First-principles data

* Ni5PdFe2 in Pbam, #55: DFT (PBEsol) formation energy -0.1 eV/atom
* AuK3Cs2O2Te in P-4m2, #115: r2SCAN+D3(BJ)-ATM formation energy -1.2 eV/atom
* PbHgEu in P6_3mc, #186: DFT (r2SCAN) formation energy -0.6 eV/atom
* Eu2PtCuAl4 in Amm2: hybrid DFT (HSE06) formation energy -0.6 eV/atom
* PSO in I4/mmm, #139: SevenNet-0 (machine-learned potential) formation energy -0.1 eV/atom
* ZnPt2Co in P4mm, #99: DFT (PBEsol) formation energy -0.2 eV/atom
* PtPbO3 in Cmcm, #63: DFT (r2SCAN) formation energy -0.9 eV/atom
* Sn2ZnBeAs4 in I-4, #82: DFT (r2SCAN) formation energy -0.3 eV/atom